We ran r²SCAN+rVV10 on the reaction C=C + HBr → C(Br)-CH of one molecule with one C=C bond in hydrogenated amorphous carbon (a-C:H, 36 at.% H, C₉₆H₅₄ cell) (at one 1.34 Å bond picked as typical, with the attacked C bonded to 1 H and 2 C, and the double bond's other C to 3 C at angles of 114° and 123° to the bond, before the molecule comes) (remark: the glass is a bond-switching model) and found that its partial charge of the attacked carbon from Bader analysis is 0.10 e and its Bader partial charge on the other double-bond C is -0.17 e.